{"formula": "PtGe₂O₆", "sg": "Pmn2₁, orthorhombic", "case": "temperature: 300", "xc": "Boltzmann equation in PET-MAD, on a structure that the potential relaxed and DFT didn't", "directionally averaged lattice contribution to the thermal conductivity at 300 K (MLFF + BTE) [W/(m·K)]": 23.36, "largest principal value of the lattice thermal conductivity tensor at 300 K (machine learning interatomic potential, phonon BTE) [W/(m·K)]": 34.23, "lowest principal lattice thermal conductivity (LTC) at 300 K from a phonon BTE calculation with a machine learning potential (MLP) [W/(m·K)]": 15.61, "max/min LTC anisotropy at 300 K (MLIP-BTE)": 2.19, "average isotopically pure lattice thermal conductivity at 300 K (BTE, machine-learning potential) [W/(m·K)]": 23.89, "average phonon linewidth-to-frequency ratio at 300 K from the Boltzmann transport equation with a machine-learned interatomic potential [%]": 0.8}
{"formula": "Li2SrCu2P2", "sg": "R-3m", "xc": "r2SCAN+rVV10", "mass per unit volume [g/cm^3]": 4.27, "energy relative to competing phases [meV per atom]": -15, "crystal binding energy relative to isolated atoms [eV atom⁻¹]": 3.72, "DOS at the Fermi level [per eV per atom]": 0.15}
{"formula": "AlK₃F₆", "sg": "Fm3̄m, cubic", "xc": "r2SCAN", "net spin moment [μB per atom]": 0.00}
{"formula": "Nb₂CSe₂", "sg": "P3̄m1, trigonal", "xc": "r2SCAN+D4", "computed E_gap [eV]": 0.00}